Task: estimate the binary-encounter-Bethe (BEB) theory on Hartree-Fock orbitals with an ωB97M-V threshold result for gaseous TaH5 (name: tantalum pentahydride) (remark: not checked against measurements; Hartree-Fock's electronic state may differ from DFT's).
Answer: total electron-impact ionization cross section at 100 eV 6.93 Å², total electron-impact ionization cross section at 200 eV 5.26 Å², total electron-impact ionization cross section at 500 eV 2.99 Å² and total electron-impact ionization cross section at 1000 eV 1.80 Å²

Task: estimate the binary-encounter-Bethe (BEB) theory on Hartree-Fock orbitals with an ωB97M-V threshold result for gaseous HfCl4(PH3) (name: tetrachloro(phosphine)hafnium) (remark: not checked against measurements; Hartree-Fock's electronic state may differ from DFT's).
Answer: total electron-impact ionization cross section at 100 eV 19.0 Å², total electron-impact ionization cross section at 200 eV 14.7 Å², total electron-impact ionization cross section at 500 eV 8.47 Å² and total electron-impact ionization cross section at 1000 eV 5.09 Å²

Q: What does binary-encounter-Bethe (BEB) theory on Hartree-Fock orbitals with an ωB97M-V threshold give for gaseous WF5(OSiMe3) (name: pentafluoro(trimethylsiloxo)tungsten) (remark: not checked against measurements; Hartree-Fock's electronic state may differ from DFT's)?
A: The total electron-impact ionization cross section at 100 eV is 19.3 Å², the total electron-impact ionization cross section at 200 eV is 16.7 Å², the total electron-impact ionization cross section at 500 eV is 10.6 Å² and the total electron-impact ionization cross section at 1000 eV is 6.63 Å².

Task: estimate the binary-encounter-Bethe (BEB) theory on Hartree-Fock orbitals with an ωB97M-V threshold result for gaseous IrHF3 (name: trifluorohydridoiridium) (remark: not checked against measurements; its ionization threshold is unsure; Hartree-Fock's electronic state may differ from DFT's).
Answer: total electron-impact ionization cross section at 100 eV 7.57 Å², total electron-impact ionization cross section at 200 eV 6.93 Å², total electron-impact ionization cross section at 500 eV 4.57 Å² and total electron-impact ionization cross section at 1000 eV 2.91 Å²

Q: What does binary-encounter-Bethe (BEB) theory on Hartree-Fock orbitals with an ωB97M-V threshold give for gaseous NbO(OH)3 (name: trihydroxooxoniobium) (remark: not checked against measurements; Hartree-Fock's electronic state may differ from DFT's)?
A: The total electron-impact ionization cross section at 100 eV is 10.5 Å², the total electron-impact ionization cross section at 200 eV is 9.10 Å², the total electron-impact ionization cross section at 500 eV is 5.73 Å² and the total electron-impact ionization cross section at 1000 eV is 3.57 Å².

Q: What does binary-encounter-Bethe (BEB) theory on Hartree-Fock orbitals with an ωB97M-V threshold give for gaseous WOF4(OMe2) (name: (dimethyl ether)tetrafluorooxotungsten) (remark: not checked against measurements; Hartree-Fock's electronic state may differ from DFT's)?
A: The total electron-impact ionization cross section at 100 eV is 14.5 Å², the total electron-impact ionization cross section at 200 eV is 13.0 Å², the total electron-impact ionization cross section at 500 eV is 8.44 Å² and the total electron-impact ionization cross section at 1000 eV is 5.33 Å².

Q: What does binary-encounter-Bethe (BEB) theory on Hartree-Fock orbitals with an ωB97M-V threshold give for gaseous CF3CF=CH2 (name: 2,3,3,3-tetrafluoropropene) (remark: not checked against measurements)?
A: The total electron-impact ionization cross section at 100 eV is 8.61 Å², the total electron-impact ionization cross section at 200 eV is 7.86 Å², the total electron-impact ionization cross section at 500 eV is 5.17 Å² and the total electron-impact ionization cross section at 1000 eV is 3.29 Å².

Task: estimate the binary-encounter-Bethe (BEB) theory on Hartree-Fock orbitals with an ωB97M-V threshold result for gaseous CF3SH (name: trifluoromethanethiol) (remark: not checked against measurements).
Answer: total electron-impact ionization cross section at 100 eV 7.42 Å², total electron-impact ionization cross section at 200 eV 6.52 Å², total electron-impact ionization cross section at 500 eV 4.17 Å² and total electron-impact ionization cross section at 1000 eV 2.63 Å²

Task: estimate the binary-encounter-Bethe (BEB) theory on Hartree-Fock orbitals with an ωB97M-V threshold result for gaseous SiH3(OH) (name: silanol) (remark: not checked against measurements).
Answer: total electron-impact ionization cross section at 100 eV 5.62 Å², total electron-impact ionization cross section at 200 eV 4.48 Å², total electron-impact ionization cross section at 500 eV 2.63 Å² and total electron-impact ionization cross section at 1000 eV 1.60 Å²

Q: What does binary-encounter-Bethe (BEB) theory on Hartree-Fock orbitals with an ωB97M-V threshold give for gaseous TiO(OH)2 (name: dihydroxooxotitanium) (remark: not checked against measurements; its ionization threshold is unsure; Hartree-Fock's electronic state may differ from DFT's)?
A: The total electron-impact ionization cross section at 100 eV is 8.21 Å², the total electron-impact ionization cross section at 200 eV is 7.12 Å², the total electron-impact ionization cross section at 500 eV is 4.49 Å² and the total electron-impact ionization cross section at 1000 eV is 2.81 Å².

Q: What does binary-encounter-Bethe (BEB) theory on Hartree-Fock orbitals with an ωB97M-V threshold give for gaseous InCl(OH)2 (name: chlorodihydroxoindium) (remark: not checked against measurements)?
A: The total electron-impact ionization cross section at 100 eV is 9.83 Å², the total electron-impact ionization cross section at 200 eV is 8.37 Å², the total electron-impact ionization cross section at 500 eV is 5.24 Å² and the total electron-impact ionization cross section at 1000 eV is 3.28 Å².

Task: estimate the binary-encounter-Bethe (BEB) theory on Hartree-Fock orbitals with an ωB97M-V threshold result for gaseous NiHCl (name: chlorohydridonickel) (remark: not checked against measurements; Hartree-Fock's electronic state may differ from DFT's).
Answer: total electron-impact ionization cross section at 100 eV 6.43 Å², total electron-impact ionization cross section at 200 eV 5.27 Å², total electron-impact ionization cross section at 500 eV 3.29 Å² and total electron-impact ionization cross section at 1000 eV 2.07 Å²

Task: estimate the binary-encounter-Bethe (BEB) theory on Hartree-Fock orbitals with an ωB97M-V threshold result for gaseous AlHMeCl (name: chlorohydrido(methyl)aluminium) (remark: not checked against measurements).
Answer: total electron-impact ionization cross section at 100 eV 8.93 Å², total electron-impact ionization cross section at 200 eV 6.80 Å², total electron-impact ionization cross section at 500 eV 3.85 Å² and total electron-impact ionization cross section at 1000 eV 2.30 Å²

Task: estimate the binary-encounter-Bethe (BEB) theory on Hartree-Fock orbitals with an ωB97M-V threshold result for gaseous TiMeF3 (name: trifluoro(methyl)titanium) (remark: not checked against measurements; Hartree-Fock's electronic state may differ from DFT's).
Answer: total electron-impact ionization cross section at 100 eV 8.19 Å², total electron-impact ionization cross section at 200 eV 7.35 Å², total electron-impact ionization cross section at 500 eV 4.78 Å² and total electron-impact ionization cross section at 1000 eV 3.03 Å²

Q: What does binary-encounter-Bethe (BEB) theory on Hartree-Fock orbitals with an ωB97M-V threshold give for gaseous Pd(O2CH)2 (name: bis(formato)palladium) (remark: not checked against measurements; Hartree-Fock's electronic state may differ from DFT's)?
A: The total electron-impact ionization cross section at 100 eV is 13.2 Å², the total electron-impact ionization cross section at 200 eV is 11.6 Å², the total electron-impact ionization cross section at 500 eV is 7.38 Å² and the total electron-impact ionization cross section at 1000 eV is 4.63 Å².

Task: estimate the binary-encounter-Bethe (BEB) theory on Hartree-Fock orbitals with an ωB97M-V threshold result for gaseous NiF(OH) (name: fluoro(hydroxo)nickel) (remark: not checked against measurements; Hartree-Fock's electronic state may differ from DFT's).
Answer: total electron-impact ionization cross section at 100 eV 5.58 Å², total electron-impact ionization cross section at 200 eV 5.22 Å², total electron-impact ionization cross section at 500 eV 3.59 Å² and total electron-impact ionization cross section at 1000 eV 2.35 Å²

Task: estimate the binary-encounter-Bethe (BEB) theory on Hartree-Fock orbitals with an ωB97M-V threshold result for gaseous ICN (name: cyanogen iodide) (remark: not checked against measurements).
Answer: total electron-impact ionization cross section at 100 eV 7.23 Å², total electron-impact ionization cross section at 200 eV 5.60 Å², total electron-impact ionization cross section at 500 eV 3.23 Å² and total electron-impact ionization cross section at 1000 eV 1.94 Å²

Task: estimate the binary-encounter-Bethe (BEB) theory on Hartree-Fock orbitals with an ωB97M-V threshold result for gaseous RuO2(OH)2 (name: dihydroxodioxoruthenium) (remark: not checked against measurements; its ionization threshold is unsure; Hartree-Fock's electronic state may differ from DFT's).
Answer: total electron-impact ionization cross section at 100 eV 9.61 Å², total electron-impact ionization cross section at 200 eV 8.52 Å², total electron-impact ionization cross section at 500 eV 5.47 Å² and total electron-impact ionization cross section at 1000 eV 3.44 Å²

Q: What does binary-encounter-Bethe (BEB) theory on Hartree-Fock orbitals with an ωB97M-V threshold give for gaseous GaH2(OEt) (name: ethoxodihydridogallium) (remark: not checked against measurements)?
A: The total electron-impact ionization cross section at 100 eV is 10.7 Å², the total electron-impact ionization cross section at 200 eV is 8.75 Å², the total electron-impact ionization cross section at 500 eV is 5.38 Å² and the total electron-impact ionization cross section at 1000 eV is 3.36 Å².

Q: What does binary-encounter-Bethe (BEB) theory on Hartree-Fock orbitals with an ωB97M-V threshold give for gaseous WF5(OtBu) (name: (tert-butoxo)pentafluorotungsten) (remark: not checked against measurements; Hartree-Fock's electronic state may differ from DFT's)?
A: The total electron-impact ionization cross section at 100 eV is 18.2 Å², the total electron-impact ionization cross section at 200 eV is 16.1 Å², the total electron-impact ionization cross section at 500 eV is 10.3 Å² and the total electron-impact ionization cross section at 1000 eV is 6.48 Å².

Task: estimate the binary-encounter-Bethe (BEB) theory on Hartree-Fock orbitals with an ωB97M-V threshold result for gaseous HfMeF3 (name: trifluoro(methyl)hafnium) (remark: not checked against measurements; Hartree-Fock's electronic state may differ from DFT's).
Answer: total electron-impact ionization cross section at 100 eV 8.84 Å², total electron-impact ionization cross section at 200 eV 7.81 Å², total electron-impact ionization cross section at 500 eV 5.01 Å² and total electron-impact ionization cross section at 1000 eV 3.16 Å²

Task: estimate the binary-encounter-Bethe (BEB) theory on Hartree-Fock orbitals with an ωB97M-V threshold result for gaseous B(CH2tBu)Cl2 (name: dichloro(neopentyl)borane) (remark: not checked against measurements).
Answer: total electron-impact ionization cross section at 100 eV 19.8 Å², total electron-impact ionization cross section at 200 eV 15.6 Å², total electron-impact ionization cross section at 500 eV 9.10 Å² and total electron-impact ionization cross section at 1000 eV 5.50 Å²

Task: estimate the binary-encounter-Bethe (BEB) theory on Hartree-Fock orbitals with an ωB97M-V threshold result for gaseous SiH3OO (name: silylperoxyl radical) (remark: not checked against measurements).
Answer: total electron-impact ionization cross section at 100 eV 6.27 Å², total electron-impact ionization cross section at 200 eV 5.21 Å², total electron-impact ionization cross section at 500 eV 3.17 Å² and total electron-impact ionization cross section at 1000 eV 1.95 Å²

Task: estimate the binary-encounter-Bethe (BEB) theory on Hartree-Fock orbitals with an ωB97M-V threshold result for gaseous SiH2(OMe)2 (name: dimethoxysilane) (remark: not checked against measurements).
Answer: total electron-impact ionization cross section at 100 eV 11.5 Å², total electron-impact ionization cross section at 200 eV 9.43 Å², total electron-impact ionization cross section at 500 eV 5.66 Å² and total electron-impact ionization cross section at 1000 eV 3.46 Å²